With r²SCAN, we obtain for ordered Sr0.5Ca0.5Si2 [P-3m1, No. 164] a magnetic moment of 0.0 μB/atom.
With PBEsol, we obtain for Sr2NiSi [R3m, No. 160] a magnetic moment of 0.0 μB/atom.
Calculations on Y2Al2Sn3 [C2/m, No. 12] with r²SCAN yield a magnetic moment of 0.0 μB/atom.
With r²SCAN, we obtain for Y3HfN4 [Pm-3m] a magnetic moment of 0.0 μB/atom.